Calculated properties

Calculations on a surface Hf atom (bonded to 5 O, F and H; 3.4 Å below the adsorbate-free surface's top heavy atom) beside intact adsorbed SiHMe3 on amorphous HfO2 with a surface fluorine density of 6.7 nm⁻² (coverage 0.84 × 10¹⁴ cm⁻²) with r2SCAN on r2SCAN+rVV10 geometries (remark: one small patch, and a learned potential made the glass; the surface is metastable, as it has a lower form) yield a ground-state QTAIM charge of Hf of 2.62 e and a final-state partial charge on Hf from Bader analysis, including the charge of the core hole of 2.75 e.